Task: estimate the r2SCAN meta-GGA result for CeTm₃S₆ (P2₁/m).
Answer: maximum atomic-sphere spin moment excluding Tm 4f moments 0.98 Bohr magnetons